DFT results

Calculations on an O vacancy occupied by a single H atom in amorphous In-Ga-Zn-O (In:Ga:Zn = 2:1:2) (19 sampled electron trap sites, EF at the CBM) with HSE06 (remark: a learned potential made the glass; not checked against measurements) yield a percentage of sites with q = +1 as the lowest-energy charge state of 100 %.